Simulation summary

TiSi3O8 (R-3m), R-3m order with 38% unlike pairs | rigid-ion Morse (force field) | total energy with respect to the R3m configuration with 50% unlike-atom pairs -1.904 meV/atom